Relaxed structures from a DFT study of cyclo[CH2CH2CH2CH2CH2CH2CHCH] adsorbed on Rh(100)

They can include metastable forms and reference structures, such as a clean host or a free molecule. Learned potentials proposed many of the starting structures, and made any amorphous part.

A slab (C8H14Rh80), relaxed in rev-vdW-DF2 with the first 48 atoms held:
102
Lattice="10.7803 0 0 0 10.7803 0 0 0 27.5" pbc="T T F"
Rh 0 0 6
Rh 2.695 0 6
Rh 5.39 0 6
Rh 8.085 0 6
Rh 0 2.695 6
Rh 2.695 2.695 6
Rh 5.39 2.695 6
Rh 8.085 2.695 6
Rh 0 5.39 6
Rh 2.695 5.39 6
Rh 5.39 5.39 6
Rh 8.085 5.39 6
Rh 0 8.085 6
Rh 2.695 8.085 6
Rh 5.39 8.085 6
Rh 8.085 8.085 6
Rh 1.347 1.347 7.906
Rh 4.043 1.347 7.906
Rh 6.738 1.347 7.906
Rh 9.433 1.347 7.906
Rh 1.347 4.043 7.906
Rh 4.043 4.043 7.906
Rh 6.738 4.043 7.906
Rh 9.433 4.043 7.906
Rh 1.347 6.738 7.906
Rh 4.043 6.738 7.906
Rh 6.738 6.738 7.906
Rh 9.433 6.738 7.906
Rh 1.347 9.433 7.906
Rh 4.043 9.433 7.906
Rh 6.738 9.433 7.906
Rh 9.433 9.433 7.906
Rh 0 0 9.811
Rh 2.695 0 9.811
Rh 5.39 0 9.811
Rh 8.085 0 9.811
Rh 0 2.695 9.811
Rh 2.695 2.695 9.811
Rh 5.39 2.695 9.811
Rh 8.085 2.695 9.811
Rh 0 5.39 9.811
Rh 2.695 5.39 9.811
Rh 5.39 5.39 9.811
Rh 8.085 5.39 9.811
Rh 0 8.085 9.811
Rh 2.695 8.085 9.811
Rh 5.39 8.085 9.811
Rh 8.085 8.085 9.811
Rh 1.344 1.347 11.729
Rh 4.038 1.347 11.729
Rh 6.731 1.347 11.733
Rh 1.334 4.032 11.742
Rh 4.044 4.041 11.731
Rh 9.434 4.049 11.733
Rh 1.352 6.733 11.726
Rh 4.045 6.735 11.728
Rh 6.74 6.737 11.731
Rh 9.433 6.742 11.729
Rh 1.352 9.428 11.721
Rh 4.047 9.428 11.725
Rh 6.75 9.448 11.744
Rh 9.434 9.436 11.729
Rh 9.429 1.352 11.755
Rh 6.756 4.025 11.751
Rh 5.373 2.701 13.549
Rh 8.079 5.407 13.548
Rh 0.029 10.752 13.538
Rh 0.037 2.708 13.601
Rh 2.698 2.693 13.553
Rh 0.008 5.412 13.551
Rh 2.699 5.389 13.555
Rh 5.389 5.392 13.556
Rh 0.003 8.083 13.552
Rh 2.697 8.083 13.553
Rh 5.392 8.081 13.555
Rh 8.087 8.082 13.553
Rh 8.07 10.742 13.608
Rh 2.696 10.778 13.551
Rh 5.367 10.772 13.55
Rh 8.054 2.729 13.683
H 8.637 0.511 15.398
H 10.253 2.156 15.446
C 8.178 1.56 15.472
C 9.2 2.583 15.501
H 6.123 1.116 15.941
H 9.763 4.589 15.946
C 7.006 1.579 16.423
C 9.139 3.797 16.405
H 8.112 4.203 16.438
H 6.723 2.62 16.648
H 7.369 10.512 17.483
C 7.326 0.809 17.718
H 9.494 0.914 17.798
H 10.653 3.079 17.778
C 9.655 3.55 17.835
H 9.809 4.54 18.297
H 6.479 0.944 18.412
C 8.629 1.22 18.414
C 8.755 2.719 18.76
H 7.751 3.179 18.805
H 8.706 0.625 19.338
H 9.167 2.812 19.777

A slab (C8H14Rh80), relaxed in rev-vdW-DF2 with the first 48 atoms held:
102
Lattice="10.7803 0 0 0 10.7803 0 0 0 27.5" pbc="T T F"
Rh 0 0 6
Rh 2.695 0 6
Rh 5.39 0 6
Rh 8.085 0 6
Rh 0 2.695 6
Rh 2.695 2.695 6
Rh 5.39 2.695 6
Rh 8.085 2.695 6
Rh 0 5.39 6
Rh 2.695 5.39 6
Rh 5.39 5.39 6
Rh 8.085 5.39 6
Rh 0 8.085 6
Rh 2.695 8.085 6
Rh 5.39 8.085 6
Rh 8.085 8.085 6
Rh 1.347 1.347 7.906
Rh 4.043 1.347 7.906
Rh 6.738 1.347 7.906
Rh 9.433 1.347 7.906
Rh 1.347 4.043 7.906
Rh 4.043 4.043 7.906
Rh 6.738 4.043 7.906
Rh 9.433 4.043 7.906
Rh 1.347 6.738 7.906
Rh 4.043 6.738 7.906
Rh 6.738 6.738 7.906
Rh 9.433 6.738 7.906
Rh 1.347 9.433 7.906
Rh 4.043 9.433 7.906
Rh 6.738 9.433 7.906
Rh 9.433 9.433 7.906
Rh 0 0 9.811
Rh 2.695 0 9.811
Rh 5.39 0 9.811
Rh 8.085 0 9.811
Rh 0 2.695 9.811
Rh 2.695 2.695 9.811
Rh 5.39 2.695 9.811
Rh 8.085 2.695 9.811
Rh 0 5.39 9.811
Rh 2.695 5.39 9.811
Rh 5.39 5.39 9.811
Rh 8.085 5.39 9.811
Rh 0 8.085 9.811
Rh 2.695 8.085 9.811
Rh 5.39 8.085 9.811
Rh 8.085 8.085 9.811
Rh 1.35 1.347 11.729
Rh 4.046 1.347 11.733
Rh 6.738 1.348 11.743
Rh 9.43 1.348 11.743
Rh 1.348 4.046 11.732
Rh 4.04 4.043 11.729
Rh 6.732 4.042 11.736
Rh 9.44 4.042 11.737
Rh 1.344 6.737 11.735
Rh 4.043 6.739 11.731
Rh 6.739 6.738 11.742
Rh 9.432 6.736 11.744
Rh 1.352 9.431 11.728
Rh 4.041 9.433 11.729
Rh 6.737 9.433 11.734
Rh 9.433 9.432 11.733
Rh 0.018 2.679 13.547
Rh 2.695 0.002 13.557
Rh 2.697 2.695 13.556
Rh 5.374 2.693 13.56
Rh 8.087 2.718 13.601
Rh 0.024 5.395 13.581
Rh 2.702 5.39 13.556
Rh 5.379 5.398 13.55
Rh 8.098 5.364 13.601
Rh 0.001 8.1 13.553
Rh 2.696 8.084 13.558
Rh 5.391 8.088 13.556
Rh 8.086 8.091 13.558
Rh 0.002 10.776 13.553
Rh 5.389 10.774 13.555
Rh 8.085 10.772 13.558
C 8.214 3.286 15.641
C 8.215 4.757 15.634
H 10.329 5.316 15.684
H 9.215 2.864 15.855
H 7.241 5.185 15.925
H 7.106 1.522 16.234
H 6.141 3.012 16.184
C 9.39 5.443 16.305
H 9.218 6.53 16.367
C 7.135 2.602 16.459
H 10.031 3.806 17.57
C 9.724 4.858 17.692
H 6.645 4.828 17.823
C 7.347 2.781 17.985
H 10.614 5.386 18.074
H 8.307 2.317 18.271
H 6.564 2.184 18.48
C 7.279 4.232 18.501
C 8.618 4.955 18.751
H 8.402 6.02 18.947
H 6.741 4.235 19.463
H 9.048 4.559 19.688

A slab (C8H14Rh80), relaxed in rev-vdW-DF2 with the first 48 atoms held:
102
Lattice="10.7803 0 0 0 10.7803 0 0 0 27.5" pbc="T T F"
Rh 0 0 6
Rh 2.695 0 6
Rh 5.39 0 6
Rh 8.085 0 6
Rh 0 2.695 6
Rh 2.695 2.695 6
Rh 5.39 2.695 6
Rh 8.085 2.695 6
Rh 0 5.39 6
Rh 2.695 5.39 6
Rh 5.39 5.39 6
Rh 8.085 5.39 6
Rh 0 8.085 6
Rh 2.695 8.085 6
Rh 5.39 8.085 6
Rh 8.085 8.085 6
Rh 1.347 1.347 7.906
Rh 4.043 1.347 7.906
Rh 6.738 1.347 7.906
Rh 9.433 1.347 7.906
Rh 1.347 4.043 7.906
Rh 4.043 4.043 7.906
Rh 6.738 4.043 7.906
Rh 9.433 4.043 7.906
Rh 1.347 6.738 7.906
Rh 4.043 6.738 7.906
Rh 6.738 6.738 7.906
Rh 9.433 6.738 7.906
Rh 1.347 9.433 7.906
Rh 4.043 9.433 7.906
Rh 6.738 9.433 7.906
Rh 9.433 9.433 7.906
Rh 0 0 9.811
Rh 2.695 0 9.811
Rh 5.39 0 9.811
Rh 8.085 0 9.811
Rh 0 2.695 9.811
Rh 2.695 2.695 9.811
Rh 5.39 2.695 9.811
Rh 8.085 2.695 9.811
Rh 0 5.39 9.811
Rh 2.695 5.39 9.811
Rh 5.39 5.39 9.811
Rh 8.085 5.39 9.811
Rh 0 8.085 9.811
Rh 2.695 8.085 9.811
Rh 5.39 8.085 9.811
Rh 8.085 8.085 9.811
Rh 1.352 1.343 11.725
Rh 4.045 1.345 11.728
Rh 6.739 1.346 11.731
Rh 9.433 1.352 11.729
Rh 1.352 4.039 11.721
Rh 4.047 4.039 11.726
Rh 9.433 4.046 11.729
Rh 6.748 4.057 11.743
Rh 1.343 6.737 11.73
Rh 4.038 6.738 11.729
Rh 6.731 6.736 11.733
Rh 1.332 9.421 11.743
Rh 4.043 9.431 11.731
Rh 9.434 9.44 11.733
Rh 9.428 6.742 11.755
Rh 6.755 9.415 11.75
Rh 8.079 0.017 13.549
Rh 0.028 5.362 13.538
Rh 5.373 8.092 13.548
Rh 0.008 0.023 13.55
Rh 5.389 0.001 13.555
Rh 0.002 2.694 13.551
Rh 2.697 2.693 13.553
Rh 5.391 2.691 13.555
Rh 8.087 2.692 13.554
Rh 2.696 5.388 13.552
Rh 5.368 5.382 13.551
Rh 8.073 5.354 13.603
Rh 0.036 8.1 13.608
Rh 2.698 8.084 13.553
Rh 2.699 10.779 13.555
Rh 8.05 8.117 13.682
H 8.619 5.918 15.448
H 10.257 7.546 15.408
C 8.186 6.97 15.501
C 9.206 7.996 15.479
H 6.18 6.398 15.934
H 9.635 10.056 15.941
C 6.966 7.028 16.397
H 6.554 8.052 16.423
C 9.172 9.173 16.423
H 8.127 9.451 16.636
H 0.231 8.83 17.506
C 9.93 8.866 17.728
H 7.683 5.524 17.783
C 7.204 6.519 17.831
H 9.838 6.699 17.817
H 6.212 6.358 18.284
C 9.521 7.564 18.426
H 9.78 9.716 18.416
C 8.02 7.43 18.759
H 7.552 8.431 18.793
H 10.107 7.494 19.356
H 7.919 7.023 19.777

A slab (C8H14Rh80), relaxed in rev-vdW-DF2 with the first 48 atoms held:
102
Lattice="10.7803 0 0 0 10.7803 0 0 0 27.5" pbc="T T F"
Rh 0 0 6
Rh 2.695 0 6
Rh 5.39 0 6
Rh 8.085 0 6
Rh 0 2.695 6
Rh 2.695 2.695 6
Rh 5.39 2.695 6
Rh 8.085 2.695 6
Rh 0 5.39 6
Rh 2.695 5.39 6
Rh 5.39 5.39 6
Rh 8.085 5.39 6
Rh 0 8.085 6
Rh 2.695 8.085 6
Rh 5.39 8.085 6
Rh 8.085 8.085 6
Rh 1.347 1.347 7.906
Rh 4.043 1.347 7.906
Rh 6.738 1.347 7.906
Rh 9.433 1.347 7.906
Rh 1.347 4.043 7.906
Rh 4.043 4.043 7.906
Rh 6.738 4.043 7.906
Rh 9.433 4.043 7.906
Rh 1.347 6.738 7.906
Rh 4.043 6.738 7.906
Rh 6.738 6.738 7.906
Rh 9.433 6.738 7.906
Rh 1.347 9.433 7.906
Rh 4.043 9.433 7.906
Rh 6.738 9.433 7.906
Rh 9.433 9.433 7.906
Rh 0 0 9.811
Rh 2.695 0 9.811
Rh 5.39 0 9.811
Rh 8.085 0 9.811
Rh 0 2.695 9.811
Rh 2.695 2.695 9.811
Rh 5.39 2.695 9.811
Rh 8.085 2.695 9.811
Rh 0 5.39 9.811
Rh 2.695 5.39 9.811
Rh 5.39 5.39 9.811
Rh 8.085 5.39 9.811
Rh 0 8.085 9.811
Rh 2.695 8.085 9.811
Rh 5.39 8.085 9.811
Rh 8.085 8.085 9.811
Rh 4.046 1.343 11.721
Rh 6.74 1.343 11.724
Rh 1.347 1.352 11.73
Rh 9.443 1.361 11.741
Rh 4.04 4.039 11.728
Rh 6.735 4.042 11.728
Rh 9.429 4.045 11.735
Rh 1.348 6.744 11.734
Rh 4.027 6.723 11.743
Rh 6.74 6.734 11.731
Rh 1.346 9.438 11.727
Rh 4.045 9.427 11.724
Rh 6.739 9.43 11.726
Rh 9.434 9.431 11.728
Rh 1.342 4.049 11.756
Rh 9.451 6.718 11.755
Rh 2.722 2.665 13.538
Rh 8.065 2.683 13.546
Rh 2.706 8.111 13.547
Rh 5.393 2.692 13.552
Rh 10.764 2.666 13.593
Rh 2.729 5.406 13.608
Rh 5.388 5.389 13.551
Rh 8.06 5.388 13.563
Rh 5.393 8.083 13.554
Rh 8.078 8.094 13.551
Rh 10.775 8.103 13.55
Rh 0.002 10.777 13.554
Rh 2.697 10.779 13.55
Rh 5.392 10.776 13.553
Rh 8.087 10.778 13.553
Rh 10.751 5.426 13.709
H 0.556 3.291 15.411
H 2.197 4.743 15.363
C 0.133 4.339 15.548
C 1.207 5.312 15.495
H 8.088 5.353 15.723
H 9.706 7.141 15.844
H 1.046 7.451 15.884
H 9.202 3.335 16.284
C 1.416 6.534 16.391
C 9.761 4.254 16.538
H 2.507 6.679 16.456
C 8.739 5.388 16.641
C 9.239 6.818 16.798
H 8.359 7.474 16.911
H 10.198 4.062 17.536
H 8.051 5.137 17.468
C 0.827 6.46 17.812
C 10.208 7.09 17.949
H 10.337 8.184 18.014
H 0.832 5.415 18.157
H 1.508 6.996 18.492
H 9.757 6.777 18.907

A slab (C8H14Rh80), relaxed in rev-vdW-DF2 with the first 48 atoms held:
102
Lattice="10.7803 0 0 0 10.7803 0 0 0 27.5" pbc="T T F"
Rh 0 0 6
Rh 2.695 0 6
Rh 5.39 0 6
Rh 8.085 0 6
Rh 0 2.695 6
Rh 2.695 2.695 6
Rh 5.39 2.695 6
Rh 8.085 2.695 6
Rh 0 5.39 6
Rh 2.695 5.39 6
Rh 5.39 5.39 6
Rh 8.085 5.39 6
Rh 0 8.085 6
Rh 2.695 8.085 6
Rh 5.39 8.085 6
Rh 8.085 8.085 6
Rh 1.347 1.347 7.906
Rh 4.043 1.347 7.906
Rh 6.738 1.347 7.906
Rh 9.433 1.347 7.906
Rh 1.347 4.043 7.906
Rh 4.043 4.043 7.906
Rh 6.738 4.043 7.906
Rh 9.433 4.043 7.906
Rh 1.347 6.738 7.906
Rh 4.043 6.738 7.906
Rh 6.738 6.738 7.906
Rh 9.433 6.738 7.906
Rh 1.347 9.433 7.906
Rh 4.043 9.433 7.906
Rh 6.738 9.433 7.906
Rh 9.433 9.433 7.906
Rh 0 0 9.811
Rh 2.695 0 9.811
Rh 5.39 0 9.811
Rh 8.085 0 9.811
Rh 0 2.695 9.811
Rh 2.695 2.695 9.811
Rh 5.39 2.695 9.811
Rh 8.085 2.695 9.811
Rh 0 5.39 9.811
Rh 2.695 5.39 9.811
Rh 5.39 5.39 9.811
Rh 8.085 5.39 9.811
Rh 0 8.085 9.811
Rh 2.695 8.085 9.811
Rh 5.39 8.085 9.811
Rh 8.085 8.085 9.811
Rh 1.342 1.347 11.739
Rh 4.048 1.348 11.739
Rh 6.74 1.348 11.727
Rh 9.431 1.347 11.727
Rh 1.351 4.04 11.745
Rh 4.04 4.039 11.746
Rh 6.735 4.043 11.732
Rh 9.432 4.044 11.73
Rh 1.347 6.739 11.732
Rh 4.043 6.736 11.732
Rh 6.74 6.737 11.729
Rh 9.43 6.738 11.728
Rh 1.35 9.436 11.746
Rh 4.04 9.435 11.745
Rh 6.738 9.431 11.73
Rh 9.435 9.432 11.732
Rh 10.762 2.705 13.549
Rh 5.408 10.771 13.55
Rh 2.699 0.027 13.611
Rh 8.083 0 13.554
Rh 10.755 -0.001 13.559
Rh 2.69 2.666 13.611
Rh 5.414 2.696 13.558
Rh 8.086 2.695 13.555
Rh -0.001 5.394 13.555
Rh 2.694 5.399 13.558
Rh 5.391 5.398 13.554
Rh 8.085 5.388 13.557
Rh -0.001 8.077 13.553
Rh 2.696 8.076 13.558
Rh 5.391 8.081 13.556
Rh 8.085 8.087 13.557
C 2.698 0.609 15.672
C 2.661 2.076 15.67
H 3.69 0.205 15.945
H 1.664 2.479 15.927
H 1.47 9.617 15.94
H 3.889 3.846 15.953
H 0.599 0.38 16.101
H 4.749 2.301 16.151
C 1.556 10.645 16.335
C 3.789 2.822 16.355
C 3.588 2.947 17.882
C 1.713 10.534 17.869
H 2.739 3.628 18.071
H 2.556 9.854 18.087
H 1.22 1.833 18.233
H 0.807 10.03 18.245
H 4.068 0.869 18.276
H 4.482 3.453 18.281
C 1.917 1.071 18.625
C 3.361 1.635 18.643
H 1.602 0.9 19.667
H 3.648 1.813 19.691
